crystal; symmetry; case; theory; atomic volume [Å³/atom]
orthorhombic LuAgSe2; P2_12_12_1; +1.2% uniaxial strain along [100]; PET-OMat-S (machine-learned potential); 24.3